DFT results

## β-GaS (P6$_3$/mmc, hexagonal), +1% [11$\bar{2}$0] uniaxial strain
rVV10 results
strain energy per atom: 0.656 meV/atom
uniaxial stress (tension positive): 0.936 GPa

## WSe$_3$ (Pm$\bar{3}$m, cubic), +0.8% (001) biaxial strain
GFN1-xTB (tight binding) results
strain energy per atom: 2.429 meV/atom
mean in-plane stress (negative in compression): 1.602 GPa

## In$_2$AlN$_3$ (P$\bar{3}$m1, trigonal), +0.8% (0001) biaxial strain
DFT (PBEsol) results
strain energy per atom: 1.884 meV/atom
mean in-plane stress (negative in compression): 3.545 GPa

## WPt2Cu (P4/mmm), +1.5% biaxial strain in the (100) plane
EAM (force field) results
strain energy per atom: 5.962 meV/atom
mean in-plane stress (negative in compression): 4.265 GPa

## BaTe (Pm$\bar{3}$m, cubic), -1.5% (001) biaxial strain
DFT (PBEsol) results
strain energy per atom: 5.200 meV/atom
mean in-plane stress (negative in compression): -1.492 GPa

## Ga4Al4TeSe7 (P3m1), +1% uniaxial strain along [11-20]
r2SCAN+D3(BJ) results
strain energy per atom: 0.706 meV/atom
uniaxial stress (tension positive): 0.885 GPa

## PbCdSn2Se4 (P2/m), -1.5% uniaxial strain along [100]
HSE06 hybrid DFT results
strain energy per atom: 1.075 meV/atom
uniaxial stress (tension positive): -0.800 GPa

## NaLi2BiI6 (R3), +1.5% biaxial strain in the (0001) plane
DFT (PBEsol) results
strain energy per atom: 1.376 meV/atom
mean in-plane stress (negative in compression): 0.419 GPa

## Ca$_5$B$_3$O$_9$F (Cm, monoclinic), -0.75% [010] uniaxial strain
r2SCAN meta-GGA results
strain energy per atom: 0.288 meV/atom
uniaxial stress (tension positive): -0.980 GPa

## tetragonal PbO, +3% (110) biaxial strain
optB88-vdW results
strain energy per atom: 8.115 meV/atom
mean in-plane stress (negative in compression): 2.221 GPa

## Cu2GeS2Se (Imm2), +0.5% biaxial strain in the (001) plane
HSE06 hybrid DFT results
strain energy per atom: 0.278 meV/atom
mean in-plane stress (negative in compression): 0.452 GPa

## beta-cristobalite-type GeO$_2$ (I$\bar{4}$2d, tetragonal), +1.2% [001] uniaxial strain
PET-MAD-S 1.6+D3(BJ) (machine-learned potential) results
strain energy per atom: 0.234 meV/atom
uniaxial stress (tension positive): 0.408 GPa